DFT results

When N at the O position in zirconium(IV) oxide (Pca21, #29) (4a site, nearest neighbours 3 Zr + 1 O, d_avg = 2.23 Å) is calculated with HSE06 (remark: a further charge may be stable; not checked against measurements), the lowest thermodynamically stable charge state is -1 e. When Bi on In's site in zinc-blende InAs (F-43m) is calculated with r²SCAN+rVV10 with HSE06 band edges (remark: a further charge may be stable; this method missed its lab check), the lowest thermodynamically stable charge state is 0.00 e. We ran DD-RSH-CAM on Ni at the Mo position in 3R-moly disulfide (remark: a charge may not be stable; this method missed its lab check) and found that its lowest thermodynamically stable charge state is -3 e. When Zr on Mo's site in 2H-MoSe2 (P63/mmc) is calculated with HSE06, the lowest thermodynamically stable charge state is -2 e. We ran r²SCAN with HSE06 band edges on a Mo interstitial defect in α-quartz germanium(IV) oxide (remark: a lower state may be missing) and found that its lowest thermodynamically stable charge state is -2 e. We ran DD-RSH-CAM on Sr on Y's site in cubic Y2O3 (Ia-3) (on the 8a site with 6 O neighbours at a mean 2.28 Å) (remark: a lower state may be missing; a further charge may be stable; this method missed its lab check) and found that its lowest thermodynamically stable charge state is -1 e. When a P interstitial defect in AsGeSe (Pnna, #52) is calculated with HSE06 (remark: a lower state may be missing; a further charge may be stable; this method missed its lab check), the lowest thermodynamically stable charge state is -1 e. When Cr on Al's site in GaAl7N8 (Cm) (an ordered alloy, on the 4b site with 4 N neighbours at a mean 1.89 Å) is calculated with DD-RSH-CAM (remark: a charge may not be stable; this method missed its lab check), the lowest thermodynamically stable charge state is -2 e. We ran r²SCAN with HSE06 band edges on Ni at the Sc position in ordered Sc0.125Al0.875N (Cm, #8) (ordered alloy) (remark: this method missed its lab check) and found that its lowest thermodynamically stable charge state is -2 e. When Ti at the La position in hexagonal lanthanum sesquioxide (P-3m1, #164) is calculated with HSE06 (remark: a charge may not be stable; a further charge may be stable; this method missed its lab check), the lowest thermodynamically stable charge state is -5 e. We ran HSE06 on Rh at the W position in 2H-tungsten(IV) sulfide (remark: a charge may not be stable; a lower state may be missing) and found that its lowest thermodynamically stable charge state is -2 e. When In at the Al position in Al7BN8 (Cm, #8) (ordered compound, not a random alloy, Wyckoff site 4b, 4 × N at d_avg = 1.90 Å) is calculated with DD-RSH-CAM (remark: the carriers may be the host's own; a charge may not be stable), the lowest thermodynamically stable charge state is -2 e.